DFT results

Compound	Symmetry	Case	Theory	Remark	Result
monoclinic hafnium oxide	P21/c	C-on-O substitution adjacent to a Ta-on-Hf substitution, in its lowest form at each charge	hybrid DFT (HSE06)	the supercell may bias an open shell's anisotropy; its two charges lie on unlike sites or axes; not checked against measurements	transition level above the valence band top at a hydrostatic volume change of -1.5% (+2/-1) 2.672 eV; transition level above the valence band top at a hydrostatic volume change of +1.5% (+2/-1) 2.655 eV; transition level above the valence band top at -2% biaxial strain in the (001) plane (+2/-1) 2.725 eV; transition level above the valence band top at +2% biaxial strain in the (001) plane (+2/-1) 2.653 eV; transition level above the valence band top at -1% strain under uniaxial stress along [100] (+2/-1) 2.686 eV; transition level above the valence band top at +1% strain under uniaxial stress along [100] (+2/-1) 2.628 eV
w-aluminum nitride	-	Sc-on-Al substitution adjacent to an Al vacancy, in its lowest form at each charge	hybrid DFT (HSE06)	not checked against measurements	transition level above the valence band top at a hydrostatic volume change of -1.5% (-1/-2) 2.441 eV; transition level above the valence band top at a hydrostatic volume change of +1.5% (-1/-2) 2.396 eV; transition level above the valence band top at -2% biaxial strain in the (001) plane (-1/-2) 2.693 eV; transition level above the valence band top at +2% biaxial strain in the (001) plane (-1/-2) 2.128 eV; transition level above the valence band top at -1% strain under uniaxial stress along [100] in the most favourable orientation (-1/-2) 2.462 eV; transition level above the valence band top at +1% strain under uniaxial stress along [100] in the most favourable orientation (-1/-2) 2.358 eV
diamond-cubic Ge	Fd-3m	Re on Ge's site, in its lowest form at each charge	hybrid DFT (HSE06)	-	transition level above the valence band top at a hydrostatic volume change of -1.5% (0/-1) 0.116 eV; transition level above the valence band top at a hydrostatic volume change of +1.5% (0/-1) 0.123 eV; transition level above the valence band top at -2% biaxial strain in the (001) plane in the most favourable orientation (0/-1) 0.041 eV; transition level above the valence band top at -1% strain under uniaxial stress along [110] in the most favourable orientation (0/-1) 0.057 eV; transition level above the valence band top at +1% strain under uniaxial stress along [110] in the most favourable orientation (0/-1) 0.081 eV
theta-alumina	C2/m	Si-on-Al substitution adjacent to a Si-on-Al substitution, in its lowest form at each charge	hybrid DFT (HSE06)	the pair may not be bound; its two charges lie on unlike sites or axes; not checked against measurements	transition level above the valence band top at a hydrostatic volume change of -1.5% (+2/0) 5.295 eV; transition level above the valence band top at a hydrostatic volume change of +1.5% (+2/0) 5.275 eV; transition level above the valence band top at -2% biaxial strain in the (001) plane (+2/0) 5.227 eV; transition level above the valence band top at +2% biaxial strain in the (001) plane (+2/0) 5.343 eV; transition level above the valence band top at -1% strain under uniaxial stress along [100] (+2/0) 5.317 eV; transition level above the valence band top at +1% strain under uniaxial stress along [100] (+2/0) 5.253 eV
C	Fd-3m	Be on C's site next to a vacancy of C, in its lowest form at each charge	hybrid DFT (HSE06)	-	transition level above the valence band top at a hydrostatic volume change of -1.5% (0/-1) 2.022 eV; transition level above the valence band top at a hydrostatic volume change of +1.5% (0/-1) 1.967 eV; transition level above the valence band top at -2% biaxial strain in the (001) plane in the most favourable orientation (0/-1) 1.841 eV; transition level above the valence band top at +2% biaxial strain in the (001) plane in the most favourable orientation (0/-1) 1.617 eV; transition level above the valence band top at -1% strain under uniaxial stress along [110] in the most favourable orientation (0/-1) 1.935 eV; transition level above the valence band top at +1% strain under uniaxial stress along [110] in the most favourable orientation (0/-1) 1.873 eV
4H-silicon carbide	-	C vacancy adjacent to a Si vacancy, in its lowest form at each charge	hybrid DFT (HSE06)	the spin is unsure; its two charges lie on unlike sites or axes; not checked against measurements	transition level above the valence band top at a hydrostatic volume change of -1.5% (0/-1) 2.016 eV; transition level above the valence band top at a hydrostatic volume change of +1.5% (0/-1) 1.978 eV; transition level above the valence band top at -2% biaxial strain in the (001) plane (0/-1) 1.773 eV; transition level above the valence band top at +2% biaxial strain in the (001) plane (0/-1) 1.966 eV; transition level above the valence band top at -1% strain under uniaxial stress along [100] in the most favourable orientation (0/-1) 1.935 eV; transition level above the valence band top at +1% strain under uniaxial stress along [100] in the most favourable orientation (0/-1) 1.955 eV
beta-gallium oxide	-	N-on-O substitution adjacent to a Zr-on-Ga substitution, in its lowest form at each charge	hybrid DFT (HSE06)	the pair may not be bound; the supercell may bias an open shell's anisotropy; its two charges lie on unlike sites or axes; not checked against measurements	transition level above the valence band top at a hydrostatic volume change of -1.5% (+1/0) 1.706 eV; transition level above the valence band top at a hydrostatic volume change of +1.5% (+1/0) 1.690 eV; transition level above the valence band top at -2% biaxial strain in the (001) plane (+1/0) 1.634 eV; transition level above the valence band top at +2% biaxial strain in the (001) plane (+1/0) 1.675 eV; transition level above the valence band top at -1% strain under uniaxial stress along [100] (+1/0) 1.686 eV; transition level above the valence band top at +1% strain under uniaxial stress along [100] (+1/0) 1.707 eV
Cu2O	Pn-3m	N on O's site next to N on O's site, in its lowest form at each charge	hybrid DFT (HSE06)	the spin is unsure; the supercell may bias an open shell's anisotropy; not checked against measurements	transition level above the valence band top at a hydrostatic volume change of -1.5% (0/-1) 0.532 eV; transition level above the valence band top at a hydrostatic volume change of +1.5% (0/-1) 0.545 eV; transition level above the valence band top at -2% biaxial strain in the (001) plane in the most favourable orientation (0/-1) 0.518 eV; transition level above the valence band top at +2% biaxial strain in the (001) plane in the most favourable orientation (0/-1) 0.427 eV; transition level above the valence band top at -1% strain under uniaxial stress along [110] in the most favourable orientation (0/-1) 0.521 eV; transition level above the valence band top at +1% strain under uniaxial stress along [110] in the most favourable orientation (0/-1) 0.521 eV
m-zirconia	-	La-on-Zr substitution adjacent to a Nb-on-Zr substitution, in its lowest form at each charge	hybrid DFT (HSE06)	the supercell may bias an open shell's anisotropy; its two charges lie on unlike sites or axes; not checked against measurements	transition level above the valence band top at a hydrostatic volume change of -1.5% (0/-1) 4.060 eV; transition level above the valence band top at a hydrostatic volume change of +1.5% (0/-1) 4.025 eV; transition level above the valence band top at +2% biaxial strain in the (001) plane (0/-1) 3.884 eV; transition level above the valence band top at -1% strain under uniaxial stress along [100] (0/-1) 4.080 eV; transition level above the valence band top at +1% strain under uniaxial stress along [100] (0/-1) 3.985 eV